| crystal | space group | theory | conduction-band effective mass [m_0] |
|---|---|---|---|
| Ac2CuOsO8 | P-1, #2 | DFT-r2SCAN | 1.40 |
| Cs2CuFe3F12 | P-1 | r²SCAN+U | 11.00 |
| TlCr2RhO8 | P-3m1, #164 | DFT-r2SCAN | 1.60 |
| LaSb3Te6 | P2_1/m, #11 | r²SCAN+rVV10 | 0.44 |
| ordered Hg0.5Cd0.5Se2C2N2 | I-4, #82 | DFT-r2SCAN | 1.30 |
| RbMnThS4 | P-1 | r²SCAN+rVV10 | 2.50 |
| Cs2PbCl3F | Immm, #71 | r²SCAN+rVV10 | 0.39 |
| C2H12GaN2O11P3 | Cc, #9 | r²SCAN+rVV10 | 0.83 |
| Hg9(AsO4)4 | R3c | DFT-r2SCAN | 1.10 |
| cubic Cs2AgInCl6 | - | r²SCAN+rVV10 | 0.30 |
| C2H3ClCuN | Pnma, #62 | r²SCAN+rVV10 | 1.40 |
| Li3MnF5 | P-1 | r²SCAN+U | 0.80 |
| Ba2OSe | Pnma | r²SCAN+rVV10 | 0.48 |
| Mg3WO6 | Pa-3, #205 | DFT-r2SCAN | 10.00 |
| C11H12FIN4O3 | P1, #1 | r²SCAN+rVV10 | 2.10 |
| Nd4Cu(TeO3)5Cl3 | C2 | DFT-r2SCAN | 2.90 |